Computed values

NaLaO2 (sodium lanthanum oxide) (No. 141) / r2SCAN / E_f: -2.89 eV/atom
Hg2Ta2O7 (Imma) / r2SCAN / E_f: -2.12 eV/atom
RaAcIn2 (P4/mmm) / r2SCAN / E_f: -0.48 eV/atom
Li2BAsO4 (No. 7) / PBEsol / E_f: -1.95 eV/atom
CsKNa (P4/nmm) / r²SCAN+rVV10 / E_f: 0.04 eV/atom
Na2CdSe2 (sodium cadmium selenide) (No. 36) / r²SCAN+rVV10 / E_f: -1.07 eV/atom
TiCoP (Pnma) / r2SCAN / E_f: -1.13 eV/atom
HgIn2Se4 (mercury indium selenide) (No. 12) / HSE06+D3 / E_f: -0.54 eV/atom
Li2MgPt4Zn (P4/mmm) / r2SCAN / E_f: -0.68 eV/atom
Sr4Re7O28Cl (No. 1), non-spin-polarized / r2SCAN / E_f: -2.20 eV/atom
Zr2AlN (zirconium aluminum nitride) (No. 194) / r²SCAN+rVV10 / E_f: -1.24 eV/atom
P4O6S4 (No. 120) / r²SCAN+rVV10 / E_f: -1.35 eV/atom
Ru2CuSb (ruthenium copper antimonide) (No. 225) / r²SCAN+rVV10 / E_f: 0.05 eV/atom
ScMgAsSe (No. 123) / HSE06+D3 / E_f: -1.51 eV/atom
LaCu2Si2 (lanthanum copper silicide) (No. 139) / r2SCAN / E_f: -0.45 eV/atom
GaNbTe (gallium niobium telluride) (No. 129) / r2SCAN / E_f: -0.40 eV/atom
tetragonal ThAs2 / r2SCAN / E_f: -1.21 eV/atom
Cs2CdCl2F2 (No. 139) / r²SCAN+rVV10 / E_f: -2.42 eV/atom
intermetallic Li2PdPt (No. 62) / r²SCAN+rVV10 / E_f: -0.49 eV/atom
Rb2BaHg2F4 (rubidium barium mercury fluoride) (No. 12) / r²SCAN+rVV10 / E_f: -2.52 eV/atom
K3BaMgPt (P4/nmm) / r2SCAN / E_f: -0.35 eV/atom
RbBH4 (No. 137) / r2SCAN / E_f: -0.45 eV/atom [experiment: RbBH4 (Fm-3m): formation enthalpy -246 kJ/mol (298 K)]
GaSbH2Cl2 (No. 44) / r²SCAN+D4 / E_f: -0.52 eV/atom
ScTe (Fm-3m) / r2SCAN / E_f: -1.26 eV/atom
laitakarite (Bi4Se3) / r²SCAN+rVV10 / E_f: -0.31 eV/atom
intermetallic YPd2Al (No. 225) / r2SCAN / E_f: -0.86 eV/atom
PbCd5Ti7O20 (lead cadmium titanium oxide) (No. 1) / LDA / E_f: -2.59 eV/atom
AgO2 (P42/mnm) / r2SCAN / E_f: 0.27 eV/atom
MgAuGe (magnesium gold germanide) (No. 216) / r2SCAN / E_f: -0.36 eV/atom
CuCl (copper chloride) (No. 87) / r2SCAN / E_f: -0.52 eV/atom [experiment: CuCl (F-43m): formation enthalpy -32.5 kcal/mol (298 K)]
CuTl2 (I4/mcm) / r2SCAN / E_f: 0.19 eV/atom
BiF5 (bismuth fluoride) (No. 87) / HSE06 / E_f: -1.80 eV/atom